First-principles data

[r2SCAN on r2SCAN+rVV10 geometries] bare RuAl(110), F atom (bonded to Al and Ru of the surface; one of 3 alike) of reacted hexafluorobutadiene (split into 3 × F (on Al and Ru) and C4F3 (on Al and Ru)), coverage 1.00 per nm² (remark: other products may be lower): Bader atomic charge q(F) in the electronic ground state = -0.83 e, Bader charge of F with the core hole (hole charge included) = -0.10 e, core-hole-induced increase in the adsorbate's Bader electron count (overestimates CT) = 0.38, spread of the F 1s initial-state shifts across like atoms (highest minus lowest) = 0.39 eV
[rev-vdW-DF2] a vacancy of W beside O on Se's site in free-standing monolayer 2H-WSe2 (remark: not checked against measurements): formation energy when neutral (from O2 gas, bcc W and solid Se) = 2.98 eV
[HSE06 on r2SCAN+rVV10 geometries] polar o-phase (Pca21) ZrO2 (010) film with 6 layers of metal ions and vacuum on both sides, polarization along c, NH substituted for O on both surfaces, 2 per surface per 27 Å² cell (remark: not checked against measurements; sensitive to the arrangement of H): unsigned vacuum potential jump ΔV_vac between opposite faces = 0.00 eV, IP − IP_bare (each from the bulk valence band edge and averaged over both faces) = -1.53 eV
[r2SCAN-D4//ωB97X-D3(BJ)] the gas-phase ion-pair formation e⁻ + Al(iPr)3 → Al(iPr)2⁺ + iPr⁻ + e⁻ (remark: not checked against measurements): thermodynamic energy threshold E_thr at 0 K = 9.14 eV
[HSE06 ΔSCF on r2SCAN+rVV10 geometries] Si(100)-(2×1), with one OH and one H on each dimer, and every OH on the same side of the row, Xe atom (no bond to the surface) of reacted XeF2 (split into Xe (with no bond to the surface) and 2 × F (on Si)), coverage 0.85 per nm² (remark: not checked against measurements; other products may be lower): Xe 3d5/2 binding energy shift relative to Xe bonded to 2 F in gas-phase XeF2 = -4.98 eV
[PBEsol ΔSCF on r2SCAN+rVV10 geometries] InGaZnO4 (amorphous, bare surface), surface In atom (bonded to 3 O, and to Ru of the adsorbate; 0.7 Å below the adsorbate-free surface's top heavy atom) beside intact adsorbed RuCp2, 0.86 nm⁻² coverage (remark: its lab check passed, but had no case like this; one small patch, and a learned potential made the glass; a bond of the surface opens): XPS chemical shift of In 3d5/2 from the substrate component = -0.31 eV
[HSE06 on r2SCAN geometries] amorphous In-Zn mixed oxide with a molar In-to-Zn ratio of 5:1, In atom (bonded to 5 O at 2.10 to 2.20 Å), defect-free quenched configuration #2 (remark: such values missed their lab check, which had only other elements; a learned potential made the glass): ¹¹⁵In C_Q = 245 MHz
[DFT-r2SCAN] amorphous In-Ga-Zn oxide (In:Ga:Zn = 2:3:1), O atom (bonded to 3 Ga; 3.43 Å from the defect) at an O vacancy (charge 0; the missing O was bonded to 1 In and 3 Ga; nearest metals In at 1.8 Å, Ga at 2.0 Å, Ga at 2.3 Å, Ga at 2.3 Å and Zn at 3.5 Å) (remark: not checked against measurements; a learned potential made the glass; with the core hole its sign may differ): initial-state O 1s core-level binding energy shift relative to the O average in the defect-free film = 0.58 eV, O 1s binding energy shift in the initial-state approximation, relative to the same atom without the defect = 0.10 eV
[r2SCAN on r2SCAN+rVV10 geometries] bare monoclinic HfO2(-111), W atom (bonded to 6 F, and to O of the surface) of intact adsorbed WF6, coverage 0.76 per nm² (remark: at best metastable, as a reacted form is lower): Bader atomic charge q(W) in the electronic ground state = 3.33 e
[B2GP-PLYP-D3(BJ)//ωB97X-D3(BJ)] gas-phase dissociative electron attachment e⁻ + Si(NHSiMe3) → Si⁻ + NHSiMe3 (remark: not checked against measurements): thermodynamic energy threshold E_thr at 0 K = 3.37 eV
[r2SCAN+rVV10] CuCl2(001), reaction Cu* + 2 Cl* + 2 CH3OH(g) → Cu vacancy + Cu(OCH3)2(g) + 2 HCl(g) at a top Cu atom (originally bonded to 4 Cl), 1.67 nm² surface cell (remark: this method missed its lab check on which materials etch; a lower magnetic state may exist): net reaction energy per atom removed = 4.92 eV
[DFT-HSE06] wurtzite aluminum nitride, Pd on the Al site (Pd(Al)), charge-state-specific ground-state geometry (remark: not checked against measurements): ΔV_rel (q = +1, E_F = E_V) = 5.2 Å³, ΔV_rel (q = +1, E_F = E_C) = 12.2 Å³, rate of change of the formation energy with equibiaxial tensile strain in (001), charge +1, Fermi level at the top of the valence band = -99 meV/%, dE^f/dε under [100] uniaxial tension, charge state +1, E_F = E_V = -35 meV/%